Calculations on Al3InSr2 in P63/mmc with PBE yield a net moment of 0.00 μB per atom.
Calculations on rhombohedral PbCsF3 with HSE06 yield a net moment of 0.00 μB per atom.
Calculations on ReAg2I2Cl4 in I4/mmm with r2SCAN+rVV10 yield a net moment of 0.00 μB per atom.
Calculations on Al4Cu3Ir in Im-3m with r2SCAN yield a net moment of 0.00 μB per atom.